LaCo3Pt2 (P6/mmm), (11-20) surface by DFT (r2SCAN) → surface energy γ 1.5 J/m2
Gd2Zr2O7 (Amm2) by DFT (r2SCAN) → volume per atom 13 A^3/atom
tantalum zinc phosphide (TaZn₂P₃) (Cmc2₁, No. 36) by DFT (r2SCAN) → density 5.33 g/cm^3, formation energy ΔEcp relative to the most competing phases 280 meV atom⁻¹, cohesive energy 3.77 eV/atom
NaMg₄Ta₄WRu₂ (P4/mmm, No. 123) by DFT (PBEsol) → bulk modulus B 73 GPa
NaNiCoO4 (C2/m) by r2SCAN+U+rVV10 → shear modulus μ 51 GPa, modulus of elasticity in tension 127 GPa
Cu₂SiSeS₂ (Cmc2₁, No. 36) by HSE06+D3 → calculated bandgap 2.3 eV
RbGaS2 (C2/c) by hybrid DFT (HSE06) → calculated minimum vertical gap between the valence and conduction bands 3.75 eV
rubidium tin tribromide (Pnma, No. 62) by HSE06+D3 → calculated bandgap 1.6 eV
GeSeS (C2/c, No. 15) by an optimally tuned hybrid with spin-orbit coupling → calculated bandgap 3.4 eV
8H-carborundum by DFT (r2SCAN) → CB to CB+1 separation ΔE at the CBM k-point 0.21 eV, minimum splitting between the top two valence bands near the VBM 0.00 eV, smallest principal effective mass of holes 1.15 m_0, largest principal effective mass of holes 1.32 m_0, absolute VBM offset between spin channels 0.00 eV, energy separation to the next band at the valence band maximum 0.00 eV; vs measured: SiC (6H, P63mc): hole mass 1 m_e (p-type, Hall measurements)
Ba3InAs3 (Pnma), (100) surface by DFT (r2SCAN) → valence band maximum below the vacuum level 2.8 eV
Ga2VO4(AsO4) (Amm2), neutral O vacancy, O-rich by DFT (r2SCAN) → defect formation enthalpy ΔHf 2.1 eV
thallium niobium selenide (Tl₃Nb₂Se₄) (R3m, No. 160) by r2SCAN+rVV10 → net magnetization 0.0 μB/atom
BaYSn2Se (P4/nmm), (001) surface by r2SCAN+rVV10 → surface energy γ 0.4 J/m2
CsRh₄GeSiAs (Pmmm, No. 47) by DFT (PBEsol) → net magnetization 0.0 μB/atom
thallium cobalt oxide (TlCo₃O₆) (Cmcm, No. 63) by DFT (r2SCAN) → density 6.98 g/cm^3, formation energy ΔEcp relative to the most competing phases 12 meV atom⁻¹, cohesive energy 4.51 eV/atom
vanadium molybdenum oxide (V₂Mo₃O₁₂) (C2/c, No. 15) by r2SCAN+U → net magnetization 0.0 μB/atom
Zr₂CBi₂ (P6₃/mmc, No. 194) by DFT (r2SCAN) → formation energy -0.7 eV/atom
cesium lanthanum yttrium telluride (CsLa₂YTe₄) (R-3m, No. 166), (01-18) facet by r2SCAN+rVV10 → vacuum work function 2.7 eV
calcium scandium indium sulfide (Ca₃Sc₈In₃S₁₆) (R-3m, No. 166), (0001) facet by r2SCAN+rVV10 → vacuum work function 3.6 eV
Zr9SiTe15 (P3m1) by DFT (r2SCAN) → net magnetization 0.0 μB/atom
Y(BF₄)₃ (R3c, No. 161) by DFT (r2SCAN) (remark: with most of the surface rearranged) → flatness of the Wulff construction 1
lithium magnesium zinc nitride (Li₁₀Mg₃Zn₇N₁₀) (Pmn2₁, No. 31), (110) facet by DFT (r2SCAN) → surface energy γ 1.4 J/m2
Hf₉C₄N₆ (P-1, No. 2) by DFT (r2SCAN) → volume per atom 12 A^3/atom
MgInAsTe (Pmn2₁, No. 31) by r2SCANh → calculated minimum vertical gap between the valence and conduction bands 1.65 eV, calculated SOC-corrected band gap 1.50 eV, density 4.62 g/cm^3, formation energy ΔEcp relative to the most competing phases 49 meV atom⁻¹
K2PbO2 (P-1) by hybrid DFT (HSE06) → calculated bandgap 2.7 eV
Li3Ag2AuGa4Al2O12 (C2/m) by an optimally tuned hybrid (PBE-based, with a spin-orbit correction) → calculated lowest direct band gap minus fundamental band gap from the optimally tuned hybrid 0.72 eV
niobium(III) chloride (Amm2, No. 38) by r2SCAN+rVV10 (remark: the magnetic order is undecided) → highest magnetic moment on any atom 0.72 μ_B, net magnetization 0.00 T
barium calcium gold silicide (Ba₃Ca₃Au₂Si) (P-62m, No. 189), (21-30) facet by DFT (r2SCAN) → surface energy γ 0.5 J/m2
La2TaN2S2 (I4/mmm) by DFT (r2SCAN) → volume per atom 18 A^3/atom
KFeAs₂O₇ (P2₁/c, No. 14) by r2SCAN+U → density 3.69 g/cm^3, formation energy ΔEcp relative to the most competing phases -33 meV atom⁻¹; vs measured: KFeAs2O7 (P-1): density 3.799 g/cm³ (single crystal, calculated from X-ray cell, X-ray diffraction)
La₆CuW₂O₁₃Cl₅ (P-1, No. 2) by r2SCAN+rVV10 → net magnetization 0.0 μB/atom